Computed values

Co1 Fe3 Ti6 Zn2 (space group I4mm) | PET-OMat-S (machine-learned potential) | bulk elastic modulus 140 GPa
C2 F4 Lu3 Sc1 (space group Cm) | PET-MAD-S 1.6+D3(BJ) (machine-learned potential) | bulk elastic modulus 115 GPa
Al3 La1 Mn1 (space group Pm-3m) | PET-OMat-S (machine-learned potential) | bulk elastic modulus 84 GPa
InGeTe3 (space group P-31m) | DFT (LDA) | bulk elastic modulus 29 GPa
Ag2 Be1 S4 Sn1 (space group I-42m) | PET-OMat-S (machine-learned potential) | bulk elastic modulus 59 GPa
Ge1 Mn8 Os2 Si1 (space group C2/m) | DFT-PBEsol (remark: doubtful: it relaxed to a cell whose proportions differ from the given one's by over 8%) | bulk elastic modulus 197 GPa
Co5 Ir2 Pt1 Ru2 (space group C2/m) | MACE-MPA-0 (machine-learned potential) | bulk elastic modulus 252 GPa
Al1 N3 Sc1 Y1 (space group Cm) | DFT-HSE06 | bulk elastic modulus 168 GPa
Au4 Nb1 Ta1 (space group Cmmm) | DFT-r2SCAN | bulk elastic modulus 203 GPa
La1 Na2 Te4 Y1 (space group P2/m) | PET-OMat-S (machine-learned potential) | bulk elastic modulus 28 GPa
Al2 In2 Mo2 Sc1 (space group Imm2) | DFT-HSE06 | bulk elastic modulus 135 GPa
Ba1 Se2 Zn1 (space group Pnma) | DFT-PBEsol | bulk elastic modulus 40 GPa
Cd4 Hg3 S6 Se1 (space group Cm) | PET-OMat-S (machine-learned potential) | bulk elastic modulus 50 GPa
F1 Ga1 Mo1 O4 (space group P4/nmm) | SevenNet-l3i5+D3(BJ) (machine-learned potential) | bulk elastic modulus 94 GPa
PtAgGa2 (space group Pmc21) | SevenNet-l3i5 (machine-learned potential) | bulk elastic modulus 90 GPa
Ba1 Ca3 Co2 N2 Na2 (space group Fmmm) | SevenNet-0 (machine-learned potential) | bulk elastic modulus 48 GPa
Sr2Ag2In (space group C2/c) | PET-MAD-S 1.6 (machine-learned potential) | bulk elastic modulus 36 GPa
SrNiGeN (space group P4/nmm) | PET-OMat-S (machine-learned potential) | bulk elastic modulus 93 GPa
Co1 Cu1 (space group R-3m) | EAM (force field) | bulk elastic modulus 141 GPa
Co9 Ir1 Ru4 (space group P3m1) | MACE-MPA-0 (machine-learned potential) | bulk elastic modulus 232 GPa
CsCuCdSeS (space group C2/m) | DFT-PBEsol | bulk elastic modulus 21 GPa
B3 C1 Fe1 Mn3 (space group Pm) | DFT-PBEsol | bulk elastic modulus 310 GPa
Ag2 Cu1 Sc3 Se6 (space group P-31m) | DFT-PBEsol | bulk elastic modulus 79 GPa
Ba2 Pd4 Sb3 Sc1 (space group P-4m2) | PET-OMAD-S (machine-learned potential) | bulk elastic modulus 76 GPa